Computed values

r2SCAN+rVV10 run on adsorbate-free Ti(0001), O atom (bonded to 3 Ti of the surface) of reacted acetylacetone (enol) (split into C5H7O (on Ti), O (on Ti) and H (on Ti)), areal coverage of 0.84 per square nanometer (remark: other products may be lower) finished: shortest O–Ti bond length to the surface = 1.85 Å, distance from O to the farthest surface Ti atom bonded to it = 2.08 Å, height relative to the topmost heavy atom of the surface before adsorption = 1.1 Å